DFT results

Crystal  Symmetry  Functional  Transverse acoustic velocity v_T in polycrystalline form [km/s]  Debye temperature from elastic constants [K]
monoclinic strontium calcium germanide (SrCa3Ge4)  #8  MACE-MPA-0 (machine-learned potential)  2.766  307.2